DFT results

compound  symmetry  system  method  electron affinity (EA) [eV]
Pb4Se3Te  P21/m  (001) surface, 10.1 Å film  SCAN  3.85